Calculated properties

compound & space group & system & functional & remark & electron affinity χ [eV] \\
\hline
In₂CuAsTe₂ & I-4m2 & (116) face, Te termination above CuIn₂As, from the bulk band edges & DFT-HSE06 & - & 4.5 \\
SrTeO3 & P21/c & (10-1) surface, ending in O over O and O, from the bulk band edges & DFT-r2SCAN & - & 2.3 \\
GaAgSeS & Cc & (010) face, S termination above Ga, from the bulk band edges & DFT-HSE06 & - & 4.5 \\
CoSn2O5 & Cmcm & (100) surface, ending in half a plane of CoSn2O5 over CoSn2O5, from the bulk band edges & r2SCAN+U & - & 4.3 \\
ordered K₀.₇₅Li₀.₂₅Si & Pnma & (101) face, 2 K termination above K, from the bulk band edges & DFT-r2SCAN & - & 0.9 \\
ordered ZnSe₀.₂S₀.₈ & I-4m2 & (1110) face, Zn₅SeS₄ termination above Zn₅SeS₄, from the bulk band edges & DFT-r2SCAN & - & 3.8 \\
NiMnSe₂O₈ & P-3m1 & (10-12) face, O termination above 2 O, from the bulk band edges & r2SCAN+U & - & 5.1 \\
Bi3SbSe3 & P21/m & (001) surface, ending in SbSe over 2 Bi, from the bulk band edges & r2SCAN+rVV10 & - & 4.3 \\
Nd2TeS2 & P-3m1 & (0001) surface, ending in S over Nd, from the bulk band edges & r2SCAN+rVV10 & 4f levels left out & 4.0 \\
Ba₃Sb₂O & Pbam & (100) face, O termination above Ba, from the bulk band edges & DFT-HSE06 & - & 1.1 \\
CaTiO3 & Cmcm & (010) surface, ending in Ca2O2 over O, from the bulk band edges & DFT-r2SCAN & - & 1.7 \\
Ca₂SrBa₃Te₆ & C2/m & (512) face, BaCaTe2 (out of Ca2SrBa3Te6) termination above Ba2Ca2Te4 (out of Ca2SrBa3Te6) and Ca2SrBa3Te6, from the bulk band edges & DFT-HSE06 & - & 2.5 \\
MgCuBiS₃ & P2₁/m & (10-1) face, Bi termination above S, from the bulk band edges & DFT-r2SCAN & - & 2.9 \\
K₂Cu₃Se₄O₁₂ & P-1 & (01-1) face, O termination above Se, from the bulk band edges & DFT-r2SCAN & - & 4.5 \\
O3-FeNaO₂ & - & (10-14) face, O termination above NaFe, from the bulk band edges & r2SCAN+U & - & 2.9 \\
MgRbCl₃ & P6₃/mmc & (10-11) face, Cl (out of RbCl₃) termination above RbCl, from the bulk band edges & r2SCAN+rVV10 & - & 1.4 \\
monoclinic SiP2O7 & P21/c & (001) surface, ending in O over O, from the bulk band edges & DFT-r2SCAN & - & 3.7 \\
InMg₂AgS₄ & I-42m & (101) face, half a plane of Ag termination above S, from the bulk band edges & DFT-HSE06 & - & 3.9 \\
fergusonite NbLaO₄ & - & (110) face, La termination above O, from the bulk band edges & DFT-HSE06 & - & 0.6 \\
ordered Ga₀.₂₅Al₀.₇₅P & P-43m & (110) face, GaAlP₂ termination above Al₂P₂, from the bulk band edges & DFT-r2SCAN & - & 4.0 \\
ZrCu₂F₈ & I222 & (001) face, 2 F termination above Cu and 2 F, from the bulk band edges & DFT-r2SCAN & - & 5.8 \\
MgCdTe2 & Pm & (101) surface, ending in CdTe (out of MgCdTe2) over MgCdTe2, from the bulk band edges & DFT-HSE06 & - & 3.2 \\
Au₂SrSiTe₄ & I222 & (010) face, AuTe₂ termination above SrSi, from the bulk band edges & r2SCAN+rVV10 & - & 4.5 \\
RbH₂PO₃ & P2₁/c & (011) face, H termination above H₂O₄, from the bulk band edges & DFT-r2SCAN & - & -0.2 \\
La2Zr2O7 & Cmc21 & (010) surface, ending in LaO over O, from the bulk band edges & DFT-HSE06 & - & 1.9 \\
BaV₂P₄O₁₄ & P-1 & (001) face, O termination above PO, from the bulk band edges & r2SCAN+U & - & 6.3 \\
ordered Hg₀.₅Cd₀.₅Te & Cm & (30-1) face, half a plane of HgCdTe₂ termination above HgCdTe₂, from the bulk band edges & DFT-HSE06 & - & 4.9 \\
antiferroelectric NaCN & Pmmn & (101) face, CN termination above Na, from the bulk band edges & DFT-HSE06 & - & 1.0 \\
Ge₇Si₂₅ & P1 & (110) face, GeSi₇ termination above 8 Si, from the bulk band edges & DFT-HSE06 & - & 4.1 \\
RuNiF₆ & R-3 & (0001) face, half a plane of Ni termination above 3 F, from the bulk band edges & r2SCAN+U & - & 7.2 \\
BeGeSb₂ & I-42d & (101) face, half a plane of Sb termination above Be, from the bulk band edges & r2SCAN+rVV10 & - & 4.2 \\
cubic ZnO₂ & - & (100) face, O termination above Zn, from the bulk band edges & DFT-r2SCAN & - & 2.7 \\